* Heusler LiPd2Ge [Fm-3m]: r²SCAN+rVV10 electronic density of states near the Fermi level (within about 0.4 eV) 0.442 states/eV per atom
* A15 Nb3Ge: DFT (PBE) (remark: doubtful) electronic density of states near the Fermi level (within about 0.4 eV) 1.042 states/eV per atom